First-principles data

* single Co self-adatom on Co(0001) under 1.5% biaxial compression: transition-state theory on r2SCAN+rVV10 with RPBE's prefactor (remark: not checked against measurements; only a scale, as the barrier is under 3 kT) hop frequency per pathway in the easiest direction at 25 °C 2.3e+11 s⁻¹, hop frequency per pathway in the easiest direction at 100 °C 3.7e+11 s⁻¹, hop frequency per pathway in the easiest direction at 250 °C 6.4e+11 s⁻¹, hop frequency per pathway in the easiest direction at 400 °C 8.6e+11 s⁻¹
* a CuInP2S6-type monolayer of CuInP2S6, relaxed from a polar start, dipole pointing up: DFT (LDA) (remark: the same calculation in r2SCAN+rVV10 missed its lab check; another form is lower than the polar one) height of the mobile cation above the layer's middle 1.370 Å
* gaseous Zr(OH), name: hydroxozirconium: PBE0-D3(BJ)//ωB97X-D3(BJ) electronic energy of the quartet relative to the doublet 0.01 eV
* Zn2SiO4 with an amorphous structure, reaction Si-O + H2O → Si-OH + H-O of one molecule with one Si-O bond, at one 1.59 Å bond selected for low product energy, attacked Si coordinated by 4 O, leaving O by 1 Si and 1 Zn, Si–O–Zn angle 145°: PBE0-D3(BJ) on r2SCAN+rVV10 geometries (remark: the same calculation in r2SCAN+rVV10 missed its lab check on reaction energies; a learned potential made the glass; other bonds change too; the search is unsure in glasses with a metal; the molecule splits at another bond first) overall reaction energy from the free gas molecule and guest-free glass to the product (negative if downhill) -1.97 eV
* polar Pca2₁ phase of HfO2 with 6.25 cat.% Co and compensating vacancies on 3.12% of O sites, fully relaxed, one Hf30Co2O62 SQS, uniform shift-across (SA) switching path through Pbcm, O passing through the cation planes: DFT (PBEsol) (remark: the same calculation in r2SCAN+rVV10 missed its lab check; real films switch at far lower fields) ideal coercive field from the steepest point of the switching energy profile, forward 16.8 MV/cm, ideal coercive field from the steepest point of the switching energy profile, backward 16.9 MV/cm
* 5-layer stack of BN in Ab Bc Ab Bc Ab stacking, registry given bottom first, anions in caps: rev-vdW-DF2 with spin-orbit coupling (remark: not checked against measurements) VBM at K relative to the vacuum level above -6.036 eV, projected weight of the highest-energy valence band state on layer 1 from the bottom 48 %, projected weight of the highest-energy valence band state on layer 2 from the bottom 0.00 %, projected weight of the highest-energy valence band state on layer 3 from the bottom 4 %, projected weight of the highest-energy valence band state on layer 4 from the bottom 0.00 %, projected weight of the highest-energy valence band state on layer 5 from the bottom 48 %
* CF2CO on Ir(211): detailed balance with unit sticking on optB88-vdW//rev-vdW-DF2 (remark: the same calculation in rev-vdW-DF2 missed its lab check on binding energies) log10 of the desorption rate constant in s⁻¹ at 200 °C -15.3, log10 of the desorption rate constant in s⁻¹ at 300 °C -9.3, log10 of the desorption rate constant in s⁻¹ at 400 °C -5.1
* monoclinic hafnia, oxygen-site arsenic (AsO), at the O site with 3 Hf neighbors (average distance 2.08 Å), spin moment 0 μB in the +5 charge state and 1 μB in the +4 charge state, with the +4 charge state in a metastable structure: HISS (remark: it has rearranged away from the named sites; one charge is never the lowest (negative U); the host also self-traps holes; such barriers missed their lab check, and real ones can be far lower) ΔEb for hole capture, q = +4 (classical, from potential energy curves along the configuration coordinate) 0.15 eV
* reaction Rh(Me-amd)(CO)* → Rh(Me-amd)* + CO* on Rh(111), Me-amd: N,N'-dimethylacetamidinate: RPBE//rev-vdW-DF2 (remark: an earlier saddle may be higher; the top lies below the separated reactants or products) activation barrier relative to the adsorbed reactant 0.59 eV
* gas-phase dissociative electron attachment e⁻ + VO(OMe)3 → VO(OMe)2⁻ + OCH3: r2SCAN-D4//ωB97X-D3(BJ) (remark: not checked against measurements) 0 K thermochemical threshold energy 2.91 eV
* amorphous HfO2 film on amorphous SiO2, mean line of the regular O atoms inside the amorphous HfO2 in a stack: PBEsol on HSE06 geometries (remark: one small model of the interface) standard deviation of the initial-state O 1s core-level shift across atoms 0.28 eV
* GaN (gallium(III) nitride), gallium-site ruthenium (RuGa), lowest formation energy configuration for each q: DFT (r2SCAN) (remark: not checked against measurements) relaxation volume in charge state 0 3.6 Å3, strain derivative of the formation energy in charge state 0 under tensile biaxial strain in the (001) plane -120 meV/%, rate of change of the formation energy with uniaxial-stress tensile strain along [100], q = 0, lowest value over orientations -80 meV/%, maximum ∂E_form/∂ε over orientations, uniaxial tension along [100] with lateral relaxation, charge state 0 -21 meV/%